Within DFT-r2SCAN, C40 HfSn$_2$ (crystal structure from r2SCAN) is found to have an average Fermi velocity of 7.30 ×10⁵ m/s.
Hf substituting for Ga (HfGa) in gallium monophosphide (GaP) (+1 charge state, 1 × 10²⁰ defects per cm³, excluding phonon scattering by free carriers) was studied in r2SCAN + T-matrix and Boltzmann transport (remark: this method missed its lab check on dopants that give free carriers; the defect's scattering is probably a little low), where its k$_L$ (T = 200 K) equals 43.9 W/(m·K), its k$_L$ (T = 400 K) equals 24.7 W/(m·K) and its k$_L$ (T = 600 K) equals 17.8 W/(m·K).
Within DFT (LDA), layered hexagonal Ga$_{0.75}$Sc$_{0.25}$N doped with 8.33 cat% Al, held flat (fully relaxed, single Ga$_{32}$Sc$_{12}$Al$_4$N$_{48}$ SQS) is found to have a unit-cell dimension a of 3.386 angstrom and a c of 4.486 angstrom.
KS$_2$Zr (space group R-3m) (crystal structure from r2SCAN) was studied in DFT-PBEsol (remark: the lattice has imaginary phonons at 295 K in one or more functionals), where its average Fermi velocity equals 5.32 ×10⁵ m/s.
Within r2SCAN-D4//ωB97X-D3(BJ), the gas-phase reaction Hf(N(CH3)2)3Cp + cyclo[OSiH2OSiH2] → Hf(OSiH2OSiH2N(CH3)2)(N(CH3)2)2Cp (second reactant: a molecular model of a siloxane ring of two Si; surface modeled: silica) (remark: not checked against measurements) is found to have a ΔH$_{rxn}$ at 298 K of -196.4 kJ mol⁻¹.
Within rev-vdW-DF2 with HSE06 band edges, Cd substituting for Al (CdAl) in ordered Ga$_{0.125}$Al$_{0.875}$N (space group Cm) (ordered-alloy cell, site 2a, N coordination number 4, mean distance to these N atoms 1.90 Å, with elemental reference states as the atomic chemical potentials) (remark: not converged with the cell's size; not checked against measurements) is found to have a formation energy with the Fermi level at midgap of 4.91 eV and a most stable charge state with the Fermi level at midgap of -1 e.
polar orthorhombic (Pca21) ZrO2 with Pb on 3.12% of the cation sites and compensating vacancies on 1.56% of the O sites (stress-free, one quasi-random Zr31PbO63 cell) was studied in DFT-HSE06, where its average low-frequency dielectric constant at constant strain equals 25.4, its long-axis (a) static dielectric constant, strain-clamped equals 21.7, its strain-clamped static dielectric constant ε$_{bb}$ equals 26.6 and its ε$_c$ at fixed strain (static, polar axis) equals 27.7.
Within LAK on r2SCAN geometries, an O atom (bonded to 1 In, 1 Ga and 1 Zn; to 2 In and 1 Ga without the defect; 2.22 Å from the defect) at an O vacancy holding one H (charge +1; as H on metal; the missing O was bonded to 1 In and 3 Zn; nearest metals Zn at 1.9 Å, Zn at 2.3 Å, In at 2.6 Å, Zn at 2.9 Å and Ga at 3.2 Å) in InGaZnO$_4$ (amorphous, quench rate = 270 K/ps) (remark: such values missed their lab check; a learned potential made the glass; includes a lasting rearrangement of the glass) is found to have an electric quadrupole coupling constant C_Q of the O-17 nucleus of 3.60 MHz.
C15 Al$_2$Sc (crystal structure from r2SCAN) was studied in DFT-PBEsol, where its average Fermi velocity equals 4.44 ×10⁵ m/s.
a neutral Zr atom interacting with a neutral Lu atom in vacuum (spin-polarized (unrestricted), lowest state found) was studied in scalar-relativistic MP2 (remark: unlike r2SCAN's), where its twice the total spin projection (2S_z) at 1.6 Å equals 1.
interstitial H at the asymmetric 70° grain boundary (10 -6 -4 1)/(8 -6 -2 -9) in hcp Ru (site ranked 3 of 112 from the most stable by a learned potential, 0.99 solute atoms per nm²) was studied in DFT-r2SCAN, where its shortest H–Ru interatomic distance equals 1.83 angstrom, its net atomic charge of the H solute from Bader analysis equals -0.21 e and its Voronoi cell volume of the H solute equals 10.1 Å3.
Within ωB97M-V//ωB97X-D3(BJ), gaseous HfF⁻ (triplet, anion of: hafnium monofluoride) (remark: the singlet is spin-contaminated, so the true gap is probably about twice this; more diffuse functions might bind the anion more; the ion is at best metastable) is found to have a S–T gap E$_{singlet}$ − E$_{triplet}$ (without ZPVE) of 0.18 eV.